CaPdSn₄ (No. 63) by r2SCAN => average volume per atom 25.0 A^3/atom
SrMg₃PbN₄ (No. 8) by WC => average volume per atom 14.9 A^3/atom